{"compound": "gas-phase ion-pair formation e⁻ + SiF(OMe) → SiF⁺ + OCH3⁻ + e⁻", "method": "PBE0-D3(BJ)//ωB97X-D3(BJ)", "remark": "not checked against measurements", "thermochemical threshold energy at 0 K [eV]": 10.88}
{"compound": "gas-phase dissociative ionization e⁻ + SiCpCl → SiCl + Cp⁺ + 2 e⁻", "method": "r2SCAN-D4//ωB97X-D3(BJ)", "remark": "not checked against measurements", "thermochemical threshold energy at 0 K [eV]": 11.27}
{"compound": "NO⁻ + Fe DEA channel of gaseous Fe(NO)", "method": "CCSD(T)//ωB97X-D3(BJ)", "remark": "not checked against measurements; a ground state's spin is unsure", "thermochemical threshold energy at 0 K [eV]": 0.83}
{"compound": "the gas-phase dissociative ionization e⁻ + AlH(NEtMe) → Al(NEtMe) + H⁺ + 2 e⁻", "method": "CCSD(T)//ωB97X-D3(BJ)", "remark": "not checked against measurements", "thermochemical threshold energy at 0 K [eV]": 15.35}